First-principles data

Within rev-vdW-DF2//r2SCAN+rVV10, the reaction O-H* + HfCp(NMe2)3 → O-Hf(C5H5)(NMe2)2* + HNMe2 (HfCp(NMe2)3 = (cyclopentadienyl)tris(dimethylamido)hafnium) at a full inhibitor layer of trimethoxy(propyl)silane (bound by Si(nPr)(OMe)3 + H* → SiC5H13O2* + CH4O; 2.8 per nm²), less one molecule per cell, on amorphous SiO$_{2}$ surface bearing 4.1 OH groups per nm² (1.45 nm² supercell) (remark: not checked against measurements; from a constrained structure, not a true saddle; one patch of a glass that a learned potential made; the slab has a lower form; the top may be a constrained point on the way into the layer) is found to have a TS energy relative to separated reactants of 0.38 eV and a change in transition-state energy on inhibition, inhibited minus uninhibited, most favourable site on each surface of 1.84 eV.

An In atom (bonded to 6 O; 3.73 Å from the defect) at an O vacancy holding one H (charge +1; as H on metal; the missing O was bonded to 2 In and 2 Ga; nearest metals Ga at 1.9 Å, In at 2.2 Å, Ga at 2.6 Å, In at 2.8 Å and In at 3.5 Å) in a-InGaZnO$_{4}$ (cooling rate 270 K/ps) was studied in r2SCAN (remark: not checked against measurements; a learned potential made the glass; without the cell's charged background, about 0.2 eV higher per unit of positive charge; with the core hole its sign may differ), where its initial-state In 1s core-level binding energy shift relative to the In average in the defect-free film equals -0.22 eV and its change in the atom's initial-state In 1s binding energy on introducing the defect equals -0.03 eV.